rocksalt SnTe was studied in DFT (r2SCAN), where its ρ equals 6.33 g/cm³, its signed distance to the hull of all other phases (positive above) equals -104 meV/atom and its cohesion energy equals 3.03 eV atom⁻¹. When SnTe (Fm-3m) is measured, the density is 6.5 g/cm³ and the cohesive energy is 568 kJ/mol (heats of formation). Within DFT (r2SCAN), a (211)-oriented CdPd₄Zr₃ surface (Im3̄m) is found to have a work function of 3.6 eV. Mg₃MnO₄ (Pmmn) was studied in r2SCAN+rVV10, where its cell volume per atom equals 11 Å³ per atom. B₄OsW (Pmmn) was studied in DFT (r2SCAN), where its formation enthalpy equals -0.4 eV atom⁻¹.